DFT results

Compound & Symmetry & Theory & Remark & Result \\
\hline
ZnNi9O10 & P-1 & HSE06 & without scattering by spins & BTE-calculated a-axis lattice thermal conductivity κL at T = 300 K at the HSE06 level 20.40 W/mK; bb component of the lattice thermal conductivity tensor at 300 K (BTE with HSE06 force constants) 21.31 W/mK; lattice thermal cond. κ_latt ∥ c (T = 300 K, HSE06, Boltzmann eq.) 18.94 W/mK; average isotopically pure lattice thermal conductivity at 300 K (BTE, HSE06) 20.61 W/mK; phonon thermal conductivity κph at 300 K in the best heat-conducting direction, calculated with HSE06 21.33 W/mK \\
Ag2ZrTe3 & No. 12 & HSE06 & - & BTE-calculated a-axis lattice thermal conductivity κL at T = 300 K at the HSE06 level 0.83 W/mK; bb component of the lattice thermal conductivity tensor at 300 K (BTE with HSE06 force constants) 1.14 W/mK; lattice thermal cond. κ_latt ∥ c (T = 300 K, HSE06, Boltzmann eq.) 0.68 W/mK; phonon mean free path at 50% cumulative lattice thermal conductivity at 300 K (BTE, HSE06) 38.7 nm; average isotopically pure lattice thermal conductivity at 300 K (BTE, HSE06) 0.89 W/mK; HSE06-BTE ratio of four-phonon to total scattering for heat-conducting modes at T = 300 K 16.8 % \\
orthorhombic lanthanum indate & No. 62 & HSE06 & - & BTE-calculated a-axis lattice thermal conductivity κL at T = 300 K at the HSE06 level 3.52 W/mK; bb component of the lattice thermal conductivity tensor at 300 K (BTE with HSE06 force constants) 3.56 W/mK; lattice thermal cond. κ_latt ∥ c (T = 300 K, HSE06, Boltzmann eq.) 3.64 W/mK; phonon mean free path at 50% cumulative lattice thermal conductivity at 300 K (BTE, HSE06) 35.6 nm; average isotopically pure lattice thermal conductivity at 300 K (BTE, HSE06) 3.59 W/mK; HSE06-BTE ratio of four-phonon to total scattering for heat-conducting modes at T = 300 K 14.6 % \\
inverse perovskite Sr3GeO & No. 62 & HSE06 & - & BTE-calculated a-axis lattice thermal conductivity κL at T = 300 K at the HSE06 level 1.92 W/mK; bb component of the lattice thermal conductivity tensor at 300 K (BTE with HSE06 force constants) 1.97 W/mK; lattice thermal cond. κ_latt ∥ c (T = 300 K, HSE06, Boltzmann eq.) 2.02 W/mK; phonon mean free path at 50% cumulative lattice thermal conductivity at 300 K (BTE, HSE06) 7.9 nm; average isotopically pure lattice thermal conductivity at 300 K (BTE, HSE06) 1.99 W/mK; HSE06-BTE ratio of four-phonon to total scattering for heat-conducting modes at T = 300 K 11.5 % \\
MgAl10O16 & No. 160 & HSE06 & - & BTE-calculated a-axis lattice thermal conductivity κL at T = 300 K at the HSE06 level 25.72 W/mK; bb component of the lattice thermal conductivity tensor at 300 K (BTE with HSE06 force constants) 25.72 W/mK; lattice thermal cond. κ_latt ∥ c (T = 300 K, HSE06, Boltzmann eq.) 24.74 W/mK; phonon mean free path at 50% cumulative lattice thermal conductivity at 300 K (BTE, HSE06) 97.0 nm; average isotopically pure lattice thermal conductivity at 300 K (BTE, HSE06) 25.46 W/mK; HSE06-BTE ratio of four-phonon to total scattering for heat-conducting modes at T = 300 K 2.1 % \\
CaTiV(PO4)3 & R3c & HSE06 & without scattering by spins & BTE-calculated a-axis lattice thermal conductivity κL at T = 300 K at the HSE06 level 2.61 W/mK; bb component of the lattice thermal conductivity tensor at 300 K (BTE with HSE06 force constants) 2.73 W/mK; lattice thermal cond. κ_latt ∥ c (T = 300 K, HSE06, Boltzmann eq.) 2.60 W/mK; average isotopically pure lattice thermal conductivity at 300 K (BTE, HSE06) 2.64 W/mK; largest principal value of the lattice thermal conductivity tensor at 300 K (HSE06, phonon BTE) 2.73 W/mK \\
Li2Mg3Si2 & No. 160 & HSE06 & - & BTE-calculated a-axis lattice thermal conductivity κL at T = 300 K at the HSE06 level 3.12 W/mK; bb component of the lattice thermal conductivity tensor at 300 K (BTE with HSE06 force constants) 3.12 W/mK; lattice thermal cond. κ_latt ∥ c (T = 300 K, HSE06, Boltzmann eq.) 3.41 W/mK; phonon mean free path at 50% cumulative lattice thermal conductivity at 300 K (BTE, HSE06) 23.5 nm; average isotopically pure lattice thermal conductivity at 300 K (BTE, HSE06) 3.25 W/mK; HSE06-BTE ratio of four-phonon to total scattering for heat-conducting modes at T = 300 K 8.7 % \\
chalcopyrite BeGeAs2 & - & HSE06 & - & BTE-calculated a-axis lattice thermal conductivity κL at T = 300 K at the HSE06 level 50.96 W/mK; bb component of the lattice thermal conductivity tensor at 300 K (BTE with HSE06 force constants) 50.96 W/mK; lattice thermal cond. κ_latt ∥ c (T = 300 K, HSE06, Boltzmann eq.) 49.87 W/mK; phonon mean free path at 50% cumulative lattice thermal conductivity at 300 K (BTE, HSE06) 508.4 nm; average isotopically pure lattice thermal conductivity at 300 K (BTE, HSE06) 53.49 W/mK; HSE06-BTE ratio of four-phonon to total scattering for heat-conducting modes at T = 300 K 5.9 % \\